Compound, Symmetry, Theory, net spin moment [μB/atom]
SrSnP2, I-42d, HSE06+D3, 0.00
Ru2Ir3Be, P4/mmm, DFT (r2SCAN), 0.00
La₂AsTe, R3̄m, r2SCAN+rVV10, 0.00
YRhO3, Pnma, DFT (r2SCAN), 0.00
SrCaPb2O6, R3, hybrid DFT (HSE06), 0.00
2H-molybdenum(IV) telluride, P6₃/mmc, optB86b-vdW, 0.00
RbTe₂O₆, C2/m, DFT (r2SCAN), 0.00
TaFe₇O₁₂, Cc, DFT (r2SCAN), 0.00
MoBe2C2, P-3m1, r2SCAN+rVV10, 0.00
Y₂AsSe, P4/mmm, r2SCAN+rVV10, 0.00
cubic gallium(III) antimonide, -, hybrid DFT (HSE06), 0.00
MoNb₄Ti₂Hf, R3̄m, DFT (r2SCAN), 0.00
InMg₂PN₄, Pmn2₁, hybrid DFT (HSE06), 0.00
AgAu3Si4P4, P63mc, DFT (r2SCAN), 0.00
SnHgSrBa, Amm2, DFT (r2SCAN), 0.00
SnPtTe, Pca2₁, r2SCAN+rVV10, 0.00